Ni2InGe in P21/m, (001) facet by learned potential, on a structure that it relaxed and DFT didn't -> adsorption energy of CO by a learned potential, on a structure that it relaxed and DFT didn't -0.64 eV